{"formula": "Cd2SbCl", "sg": "R-3m", "case": "on the lattice of Cd2AsCl", "xc": "DFT-PBE", "average nearest-neighbour interatomic distance [Å]": 2.887, "mean distance between the antimony site and the 6 closest atoms [Å]": 2.863}
{"formula": "trigonal O8Si3Sn", "sg": "P3", "case": "-3% isotropic strain within the (0001) plane", "xc": "DFT-PBEsol", "V/N [Å³ per atom]": 16.7}